## ruthenium monoaluminide (RuAl) (Pm-3m), constant hydrostatic P = 4 GPa, tension ∥ [111], other σij relaxed, σ and ε referenced to the state under P alone
r2SCAN results
remark: run without spin, though a magnetic state lies lower at the highest stress; past the first instability in r2SCAN
true tensile stress at 15% strain: 26.1 GPa
true tensile stress at 17.5% strain: 26.6 GPa
true tensile stress at 20% strain: 26.5 GPa
true tensile stress at 22.5% strain: 26.2 GPa
true tensile stress at 25% strain: 26.5 GPa
true tensile stress at 27.5% strain: 26.4 GPa

## cobalt disilicide (CoSi2) (Fm-3m), fluorite lattice, pulled along [100], free to deform laterally and in shear
RPBE results
remark: past the first instability in r2SCAN
true tensile stress at 45% strain: 33.6 GPa
true tensile stress at 47.5% strain: 34.1 GPa
true tensile stress at 50% strain: 34.6 GPa
true tensile stress at 52.5% strain: 34.8 GPa
true tensile stress at 55% strain: 34.9 GPa
true tensile stress at 57.5% strain: 34.9 GPa

## Cu (Fm-3m), under a constant hydrostatic tension of 2 GPa, in tension along [111], other stresses relaxed, stress and strain counted from the hydrostatic state
PBEsol results
remark: past the first instability in r2SCAN
true tensile stress at 12.5% strain: 19.5 GPa
true tensile stress at 15% strain: 21.4 GPa
true tensile stress at 17.5% strain: 22.6 GPa
true tensile stress at 20% strain: 23.4 GPa
true tensile stress at 22.5% strain: 23.7 GPa
true tensile stress at 25% strain: 23.6 GPa

## gallium monoarsenide (GaAs) (F-43m), strained along the (110) plane normal, no lateral cell relaxation
PBEsol results
true tensile stress at 18% strain: 13.4 GPa
true tensile stress at 21% strain: 14.0 GPa
true tensile stress at 24% strain: 14.3 GPa
true tensile stress at 27% strain: 14.3 GPa
true tensile stress at 30% strain: 14.0 GPa

## elemental silicon (Si) (Fd-3m), ordered alloy with C on 1 of 8 Si sites, P-43m Si7C cell, zero net charge, [111] tensile loading, transverse and shear stresses relaxed
PBEsol results
true tensile stress at 13.8% strain: 18.8 GPa
true tensile stress at 15% strain: 18.8 GPa
true tensile stress at 15.6% strain: 18.2 GPa
true tensile stress at 16.2% strain: 17.3 GPa
true tensile stress at 17.5% strain: 15.4 GPa

## iridium (Ir) (Fm-3m), strained along the (100) plane normal, no lateral cell relaxation
PBEsol results
true tensile stress at 1.2% strain: 7.47 GPa
true tensile stress at 3% strain: 17.6 GPa
true tensile stress at 6% strain: 31.7 GPa
true tensile stress at 9% strain: 42.7 GPa

## AlN (P63mc), wurtzite structure, under a constant hydrostatic tension of 2 GPa, in tension along [0001], other stresses relaxed, stress and strain counted from the hydrostatic state
RPBE results
true tensile stress at 1% strain: 3.11 GPa
true tensile stress at 2.5% strain: 7.86 GPa
true tensile stress at 5% strain: 15.6 GPa
true tensile stress at 7.5% strain: 22.7 GPa
true tensile stress at 10% strain: 28.5 GPa
true tensile stress at 12.5% strain: 32.3 GPa

## carbon (C) (Fd-3m), under [110] uniaxial tensile stress
PBEsol results
true tensile stress at 15% strain: 106.0 GPa
true tensile stress at 17.5% strain: 113.2 GPa

## titanium (Ti) (P63/mmc), under [10-10] uniaxial tensile stress
PBEsol results
remark: in r2SCAN the structure is unstable, or nearly so, even before it's strained; sensitive to the electronic smearing
true tensile stress at 1% strain: 1.20 GPa
true tensile stress at 2.5% strain: 2.91 GPa
true tensile stress at 5% strain: 5.43 GPa
true tensile stress at 7.5% strain: 7.40 GPa
true tensile stress at 10% strain: 8.44 GPa
true tensile stress at 12.5% strain: 9.47 GPa

## hafnium(III) nitride (HfN) (Fm-3m), under [100] uniaxial tensile stress
PBEsol results
remark: past the first instability in r2SCAN
true tensile stress at 8.8% strain: 31.0 GPa
true tensile stress at 10% strain: 31.6 GPa
true tensile stress at 11.2% strain: 31.6 GPa
true tensile stress at 12.5% strain: 31.5 GPa
true tensile stress at 15% strain: 30.6 GPa

## Mo (Im-3m), in tension along [111], other stresses relaxed
r2SCAN results
true tensile stress at 15% strain: 24.9 GPa
true tensile stress at 17.5% strain: 27.8 GPa
true tensile stress at 20% strain: 30.0 GPa

## titanium(III) nitride (TiN) (Fm-3m), strained along the (110) plane normal, no lateral cell relaxation
r2SCAN results
remark: run without spin, though a magnetic state lies lower at the highest stress; past the first instability in r2SCAN
true tensile stress at 9% strain: 37.2 GPa
true tensile stress at 12% strain: 44.7 GPa
true tensile stress at 15% strain: 50.3 GPa
true tensile stress at 18% strain: 54.2 GPa
true tensile stress at 21% strain: 56.8 GPa
true tensile stress at 24% strain: 58.0 GPa

## W (Im-3m), in tension along [111], other stresses relaxed
RPBE results
true tensile stress at 15% strain: 30.6 GPa
true tensile stress at 17.5% strain: 33.6 GPa
true tensile stress at 20% strain: 35.9 GPa
true tensile stress at 22.5% strain: 37.5 GPa
true tensile stress at 25% strain: 38.2 GPa
true tensile stress at 27.5% strain: 37.1 GPa

## GaN (P63mc), ordered alloy with Sc on 1 of 4 Ga sites, wurtzite structure, neutral Ga3ScN4 cell of symmetry P3m1, Sc fills whole (0001) planes, in tension along [0001], other stresses relaxed
r2SCAN results
true tensile stress at 1% strain: 2.72 GPa
true tensile stress at 2.5% strain: 6.93 GPa
true tensile stress at 5% strain: 13.8 GPa
true tensile stress at 7.5% strain: 20.2 GPa
true tensile stress at 10% strain: 25.6 GPa
true tensile stress at 12.5% strain: 29.2 GPa

## indium monophosphide (InP) (F-43m), strained along the (110) plane normal, no lateral cell relaxation
PBEsol results
true tensile stress at 18% strain: 12.5 GPa
true tensile stress at 21% strain: 13.1 GPa
true tensile stress at 24% strain: 13.4 GPa
true tensile stress at 27% strain: 13.3 GPa
true tensile stress at 30% strain: 13.1 GPa
true tensile stress at 33% strain: 12.7 GPa

## nickel monoaluminide (NiAl) (Pm-3m), constant hydrostatic P = 4 GPa, tension ∥ [111], other σij relaxed, σ and ε referenced to the state under P alone
r2SCAN results
remark: past the first instability in r2SCAN
true tensile stress at 15% strain: 26.3 GPa
true tensile stress at 17.5% strain: 27.3 GPa
true tensile stress at 20% strain: 28.0 GPa
true tensile stress at 22.5% strain: 28.4 GPa
true tensile stress at 25% strain: 28.5 GPa
true tensile stress at 27.5% strain: 28.4 GPa

## MoSi2 (I4/mmm), C11b structure, under a constant hydrostatic pressure of 8 GPa, in tension along [100], other stresses relaxed, stress and strain counted from the hydrostatic state
r2SCAN results
remark: past the first instability in r2SCAN
true tensile stress at 15% strain: 43.2 GPa
true tensile stress at 16% strain: 44.2 GPa
true tensile stress at 17.5% strain: 42.6 GPa
true tensile stress at 20% strain: 34.9 GPa

## elemental tantalum (Ta) (Im-3m), constant hydrostatic P = 8 GPa, tension ∥ [100], other σij relaxed, σ and ε referenced to the state under P alone
PBEsol results
true tensile stress at 15% strain: 16.9 GPa
true tensile stress at 16.7% strain: 17.2 GPa
true tensile stress at 17.5% strain: 17.2 GPa
true tensile stress at 18.8% strain: 16.6 GPa
true tensile stress at 20% strain: 15.5 GPa

## boron nitride (BN) (P63/mmc), layered hexagonal structure, in tension along [0001], other stresses relaxed
optB88-vdW results
true tensile stress at 1% strain: 0.35 GPa
true tensile stress at 2.5% strain: 0.78 GPa
true tensile stress at 5% strain: 1.34 GPa
true tensile stress at 7.5% strain: 1.75 GPa
true tensile stress at 10% strain: 2.01 GPa
true tensile stress at 12.5% strain: 2.16 GPa

## elemental rhodium (Rh) (Fm-3m), under [210] uniaxial tensile stress
PBEsol results
true tensile stress at 12.5% strain: 23.4 GPa

## aluminium (Al) (Fm-3m), under [210] uniaxial tensile stress
PBEsol results
true tensile stress at 15% strain: 5.54 GPa
true tensile stress at 16.2% strain: 5.46 GPa
true tensile stress at 17.5% strain: 5.22 GPa

## silicon(IV) oxide (SiO2) (P3121), α-quartz type, under purely uniaxial tensile stress along [0001]
r2SCAN results
true tensile stress at 27.5% strain: 41.0 GPa
true tensile stress at 30% strain: 46.4 GPa
true tensile stress at 32.5% strain: 52.0 GPa
true tensile stress at 35% strain: 57.6 GPa
true tensile stress at 37.5% strain: 63.1 GPa
true tensile stress at 40% strain: 68.4 GPa

## TaN (P-6m2), WC-type structure, under a constant hydrostatic tension of 2 GPa, in tension along [0001], other stresses relaxed, stress and strain counted from the hydrostatic state
RPBE results
remark: past the first instability in r2SCAN
true tensile stress at 32.5% strain: 101.9 GPa
true tensile stress at 35% strain: 100.5 GPa
true tensile stress at 37.5% strain: 97.8 GPa

## germanium (Ge) (Fd-3m), ordered alloy with Si on 1 of 8 Ge sites, P-43m Ge7Si cell, zero net charge, [111] tensile loading, transverse and shear stresses relaxed
r2SCAN results
true tensile stress at 1% strain: 1.57 GPa
true tensile stress at 2.5% strain: 3.78 GPa
true tensile stress at 5% strain: 7.09 GPa
true tensile stress at 7.5% strain: 9.97 GPa
true tensile stress at 10% strain: 12.2 GPa
true tensile stress at 12.5% strain: 13.9 GPa